DFT results

- α-quartz SiO2 (P3221), Hf on Si's site next to N on O's site, in its lowest form at each charge: DD-r2SCAN (remark: depends on the cell's size; its two charges lie on unlike sites or axes; not checked against measurements) pressure coefficient of ε(+2/+1) − EV 101 meV/GPa, pressure coefficient of the energy separation from the (+2/+1) level up to the CBM 28 meV/GPa